DFT results

orthorhombic C$_{4}$NbTa$_{2}$Ti (Cmmm, #65), [100]–[001] shear strain: +2.25% / r2SCAN / mean distance to the nearest neighbour: 2.190 Å / shortest distance from Ta to its first shell of neighbours: 2.196 Å / longest distance from Ta to its first shell of neighbours: 2.246 Å
Al2Ge4O11 (P-1), +0.5% uniaxial strain along [010] / rev-vdW-DF2 / volume: 13.9 Å³/atom
InGa2As3 (Imm2) / PBE / volume: 25.6 Å³/atom
Nb2MoReSeS7, sheet, -1.5% biaxial strain in its plane / PBEsol / mean distance to the nearest neighbour: 2.404 Å / height between the outermost atoms: 3.367 Å / shortest distance from Re to its first shell of neighbours: 2.347 Å / longest distance from Re to its first shell of neighbours: 2.477 Å
trigonal La$_{2}$O$_{9}$Ti$_{3}$Y (P$\bar{3}$m1, #164), at 2 GPa / vdW-DF / density of states within about 0.4 eV of the Fermi level: 0.432 states/eV per atom
trigonal CdHg$_{2}$Te$_{3}$ (P3m1, #156) / PBEsol / volume: 34.5 Å³/atom
tetragonal BaO$_{2}$Sn (P4mm, #99), -2.25% isotropic strain within the (001) plane / LDA (remark: doubtful: it relaxed to a cell whose proportions differ from the given one's by over 8%) / theoretical smallest direct gap: 1.312 eV
CuBe4P3 (P-6m2), at 1 GPa / PBEsol / volume: 12.4 Å³/atom